First-principles data

The N_O–S_O pair in monoclinic hafnia [P2_1/c] (charge-state-specific ground-state geometry) was studied in HSE06 (remark: its two charges lie on unlike sites or axes; not checked against measurements), where its transition level (+1/-1) above Ev equals 2.93 eV, its pressure coefficient of the energy separation from the VBM up to the (+1/-1) level equals -2 meV/GPa and its d[EC − ε(+1/-1)]/dP equals 2 meV/GPa.